formula & case & functional & remark & surface-normal kinetic energy of the escaping fragment at 137.63 fs [eV] & surface-normal kinetic energy of the escaping fragment at 170.62 fs [eV] & surface-normal kinetic energy of the escaping fragment at 200.13 fs [eV] & surface-normal kinetic energy of the escaping fragment at 228.26 fs [eV] & surface-normal kinetic energy of the escaping fragment at 258.12 fs [eV] \\
\hline
amorphous HfO2 with 6.7 OH per nm², then modified (OH replaced by F: 0.8 per nm²) & recoil ejection of HfF from the surface, kick along the outward normal to the group HfF as a whole, which has 6 Hf-O bonds to the surface and whose Hf lies 1.67 Å below the highest atom, 1.19 nm² cell at 0 K, one trajectory after a recoil of 15.4 eV, the departing fragment being the kicked atoms with any ligands that hung on them, less any that have broken away & r²SCAN molecular dynamics & may be off, as the trajectory didn't conserve energy well; a learned potential made the glass & 2.62 & 2.36 & 3.61 & 2.93 & 2.62 \\